Calculated properties

| crystal | space group | theory | effective mass of electrons [m0] |
|---|---|---|---|
| Li3CrO4 | P212121 | r²SCAN+U | 22.00 |